Simulation summary

According to r²SCAN, hexagonal InPtHo (space group P-62m) (remark: 4f moments left out) has a magnetization M of 0.0 μB/atom.
At the GGA-PBE level, γ-Nb$_{4}$N$_{3}$ shows a magnetization M of 0.0 μB/atom.
At the r²SCAN+rVV10 level, RbLaPt4 (space group R-3m) shows a magnetization M of 0.0 μB/atom.
At the r²SCAN level, hexagonal PtNiGe (space group P-62m) shows a magnetization M of 0.0 μB/atom.
At the r²SCAN level, BaIrBe2 (space group P6/mmm) shows a magnetization M of 0.0 μB/atom.
At the r²SCAN+rVV10 level, monoclinic bismuth orthoborate (space group Cc) shows a magnetization M of 0.0 μB/atom.
According to r²SCAN, hexagonal tricopper arsenide (space group P6$_{3}$/mmc) has a magnetization M of 0.0 μB/atom.
At the r²SCAN level, Ti2CBi2 (space group R-3m) shows a magnetization M of 0.0 μB/atom.
At the r²SCAN level, tetragonal Pd$_{5}$Y$_{2}$Ca$_{3}$ (space group P4/mmm) shows a magnetization M of 0.0 μB/atom.
At the r²SCAN+rVV10 level, tetragonal RuLaP (space group P4/nmm) shows a magnetization M of 0.0 μB/atom.
At the r²SCAN level, tetragonal BiPd$_{2}$Tm$_{5}$ (space group I4/mcm) (remark: 4f moments left out) shows a magnetization M of 0.0 μB/atom.
According to r²SCAN, monoclinic Al$_{2}$Ca$_{3}$As$_{4}$ (space group C2/c) has a magnetization M of 0.0 μB/atom.
At the r²SCAN level, orthorhombic ZnCdCs$_{4}$O$_{4}$ (space group I222) shows a magnetization M of 0.0 μB/atom.
According to r²SCAN, tetragonal AlPtMg (space group P4/nmm) has a magnetization M of 0.0 μB/atom.
At the r²SCAN+rVV10 level, rhombohedral Sn$_{3}$Zn$_{4}$PbO$_{12}$ (space group R3) shows a magnetization M of 0.0 μB/atom.
At the r²SCAN level, tetragonal CdPbF$_{4}$ (space group P4/mmm) shows a magnetization M of 0.0 μB/atom.
According to r²SCAN+rVV10, tetragonal BaLi$_{2}$I$_{4}$ (space group P4/nbm) has a magnetization M of 0.0 μB/atom.
At the r²SCAN+rVV10 level, monoclinic TaMgO$_{2}$N (space group P2$_{1}$/m) shows a magnetization M of 0.0 μB/atom.
According to r²SCAN, KNa2Sb (space group Fm-3m) has a magnetization M of 0.0 μB/atom.
At the BEEF-vdW level, rhombohedral Gd$_{3}$O$_{4}$Br (space group R-3m) (remark: the magnetic order is undecided) shows a magnetization M of 0.9 μB/atom.
At the vdW-DF3-opt2 level, monoclinic BiTlCl$_{6}$ (space group C2) shows a magnetization M of 0.0 μB/atom.
At the r²SCAN+rVV10 level, ZnSnF6 (space group R-3) shows a magnetization M of 0.0 μB/atom.
According to r²SCAN, trigonal strontium metatantalate (space group P-31m) has a magnetization M of 0.0 μB/atom.
At the r²SCAN level, cubic InRuLa$_{3}$ (space group Pm-3m) shows a magnetization M of 0.0 μB/atom.
According to r²SCAN, tetragonal Ta$_{4}$AsSe (space group P4mm) has a magnetization M of 0.0 μB/atom.
At the r²SCAN+rVV10 level, tetragonal TaLi$_{2}$KTe$_{4}$ (space group I-42m) shows a magnetization M of 0.0 μB/atom.
According to r²SCAN, orthorhombic SnZnMgO$_{4}$ (space group Imma) has a magnetization M of 0.0 μB/atom.
At the r²SCAN level, cubic InCuMg$_{2}$ (space group Fm-3m) shows a magnetization M of 0.0 μB/atom.
At the r²SCAN+rVV10 level, tetragonal Ca$_{2}$AsCl (space group I4$_{1}$/amd) shows a magnetization M of 0.0 μB/atom.
According to r²SCAN, hexagonal BeCaSi (space group P6$_{3}$/mmc) has a magnetization M of 0.0 μB/atom.
At the r²SCAN level, tetragonal Ti$_{3}$Ge (space group I-4) (remark: the magnetic order is undecided) shows a magnetization M of 0.0 μB/atom.
At the r²SCAN level, ErMo6Se8 (space group R-3) (remark: 4f moments left out) shows a magnetization M of 0.0 μB/atom.